r²SCAN ΔSCF on r²SCAN+rVV10 geometries run on pristine p(2×2)-reconstructed Ge(100) with buckled dimers, Cl atom (in ClMoO2; bonded to Mo) of the adsorbed product of the step MoO2Cl2 → MoO2Cl* + Cl*, adsorbate coverage of 0.78 per nm² (remark: its lab check passed, but had no case like this; the product may have lower forms; less sure, as electrons probably drifted into a level that the hole pulls down) finished: core-level Cl 2p3/2 binding energy (from the vacuum level of the adsorbate-free surface, calibrated to one measured line) = 203.47 eV
transition-state theory on ωB97M-V//r²SCAN+rVV10 run on amorphous HfO2 with 6.7 OH per nm², reaction O-H* + Hf(NMe2)4 → O-Hf(NMe2)3* + HNMe2 (Hf(NMe2)4 = tetrakis(dimethylamido)hafnium) at a full inhibitor layer of aniline (bound by aniline + OH* → C6H6N* + H2O; 4.2 per nm²), less one molecule per cell,, 1.19 nm² cell, gas at 10 Pa (remark: not checked against measurements; a surface atom is drawn up, over an unknown barrier; an unconfirmed saddle; one patch of a glass that a learned potential made; with estimated vibrations) finished: log10 of the net rate per site in s⁻¹, ignoring competing reactions (150 °C) = -9.0, log10 of the net rate per site in s⁻¹, ignoring competing reactions (250 °C) = -8.5, log10 of the net rate per site in s⁻¹, ignoring competing reactions (350 °C) = -8.1
B2GP-PLYP-D3(BJ)//ωB97X-D3(BJ) run on gas-phase dissociation SnMe3(NHMe) → SnMe3 + NHMe (remark: not checked against measurements) finished: bond dissociation energy at 0 K = 2.97 eV
RPBE//r²SCAN+rVV10 run on Ti(0001) with 5.1 Cl per nm² on its terrace, etch step *TiCl + *Cl → TiCl2(g) (the Ti is an adatom, and takes Cl from the terrace), 1.19 nm² cell (remark: not checked against measurements; its electronic state is in doubt; r2SCAN+rVV10's magnetism here may be an artefact; the open-shell product is less sure; the saddle may be that of another motion) finished: overall barrier (largest rise from any state to a later one, desorption included) = 3.57 eV
one-shot HSE06 on r²SCAN+rVV10 orbitals and geometries run on free-standing Hf₀.₅Zr₀.₅O₂ slab (parent phase: polar orthorhombic Pca21, orientation: (100), cation layers: 6), +3% in-plane biaxial strain, no adsorbates, polar axis along [001], Hf and Zr on alternating planes (remark: this method missed its lab check; it may have no barrier to the lower form; only metastable; the k-mesh can miss a band edge) finished: ionisation energy (from the bulk band edge, polarization's positive face) = 8.89 eV, ionisation energy (from the bulk band edge, polarization's negative face) = 8.40 eV
HSE06 hybrid DFT run on 4H-SiC, nearest-neighbor V_C–Si_C pair, 4H polytype, charge -1, spin 1/2, on the quasi-cubic site of C and the quasi-cubic site of C, about C1 symmetry, nucleus: Si with 3 C at 1.90 to 1.97 Å, with the most spin finished: net spin on the atom (in its Voronoi cell) = 0.253 electrons, net s spin on the atom (in its PAW sphere) = 0.043 electrons, net p spin on the atom (in its PAW sphere) = 0.086 electrons, net d spin on the atom (in its PAW sphere) = 0.002 electrons
HSE06 hybrid DFT run on SiO₂/Si(001) (model 3), added F atom (bonded to 1 Si at 1.59 Å; 1.8 Å into the amorphous SiO2 from the interface) at a regular Si-Si bond with added F (charge 0; spin moment 1 μB; 0.5 Å into the Si from the interface) in a stack (remark: one small model of the interface; the passivant doesn't stay bonded at the defect; the named bond stays whole, and another breaks) finished: intrinsic-atomic-orbital (IAO) charge of F (ground state) = -0.54 e
r2SCAN meta-GGA run on polar orthorhombic (Pca21) Hf₀.₅Zr₀.₅O₂, on a (001) polar-phase template at +1% epitaxial strain, in its own energetically favored orientation, one Hf₁₆Zr₁₆O₆₄ quasirandom configuration (remark: not checked against measurements) finished: calculated band gap = 4.56 eV
HSE06 on r²SCAN geometries run on a-InGaZnO (In:Ga:Zn = 1:2:1), Ga atom (bonded to 5 O at 1.85 to 2.05 Å), quenched, defect-free, sample ID 4 (remark: such values missed their lab check; a learned potential made the glass) finished: quadrupole coupling C_Q of ⁷¹Ga = 17.0 MHz
scalar-relativistic PBE0 run on two-atom system of uncharged Ag and La in free space, most stable electronic state found, E = 0 for the dissociated atoms (remark: not checked against measurements) finished: interaction energy (1.4 Å apart) = 44.97 eV, interaction energy (1.5 Å apart) = 29.34 eV, interaction energy (1.6 Å apart) = 19.12 eV, interaction energy (1.8 Å apart) = 7.912 eV, interaction energy (2 Å apart) = 2.892 eV, interaction energy (2.2 Å apart) = 0.450 eV
HSE06 on r²SCAN+rVV10 geometries run on layered hexagonal (held flat) GaN with Zn on 6.25% of the cation sites and Mo on 2.08% of the cation sites, stress-free, one quasi-random Ga44Zn3MoN48 cell (remark: not checked against measurements) finished: highest filled level relative to the wurtzite phase's (aligned at the anions) = 0.22 eV, lowest empty level relative to the wurtzite phase's (aligned at the anions) = 0.35 eV
ωB97X-D3(BJ) run on gaseous SnEt2Cl, name: chlorodiethyltin finished: Hirshfeld charge on the Sn atom = 0.40 e, Hirshfeld charge on each ethyl ligand = -0.07 e, Hirshfeld charge on the Cl atom = -0.26 e, Hirshfeld spin population on the Sn atom = 0.66, Hirshfeld spin population on each ethyl ligand = 0.14, Hirshfeld spin population on the Cl atom = 0.07
optB86b-vdW on r²SCAN geometries run on TaSi2 (P6222), Zn migration by the vacancy mechanism, on Si's site, paired with a vacancy of Si (remark: the same calculation in r2SCAN missed its lab check) finished: activation energy of diffusion at a fixed vacancy concentration = 0.79 eV
rev-vdW-DF2 run on CO adsorbed on W(110), surface cell area 1.14 nm² (remark: a forced packing, past saturation) finished: work function (17.6 per nm²) = 7.11 eV, mean Bader charge per adsorbate (17.6 per nm²) = -0.40 e
DFT-LDA run on Al-doped ferroelectric orthorhombic HfO₂ (Pca2_1) with 12.5% of the cations substituted, the dopants clustered on neighboring sites and charge-compensating vacancies on 3.12% of the O sites, fully relaxed Hf₂₈Al₄O₆₂ supercell, single-domain, x_1 along the long axis and x_3 along P, with P referenced to fluorite (remark: not checked against measurements) finished: elastic constant C11 = 336 GPa, elastic constant C22 = 374 GPa, elastic constant C33 = 374 GPa, elastic constant C23 = 129 GPa, elastic constant C13 = 108 GPa, elastic constant C12 = 139 GPa
scalar-relativistic r²SCAN run on an isolated pair of neutral Zr and Pd atoms, lowest electronic state found, head-on collision, by centre-of-mass energy (remark: not checked against measurements; r2SCAN's free Zr atom has a configuration that isn't the lowest in CCSD(T)) finished: distance of closest approach (at 1 eV) = 1.759 Å, distance of closest approach (at 3 eV) = 1.693 Å, distance of closest approach (at 10 eV) = 1.555 Å, distance of closest approach (at 30 eV) = 1.370 Å, distance of closest approach (at 100 eV) = 1.130 Å, distance of closest approach (at 300 eV) = 0.910 Å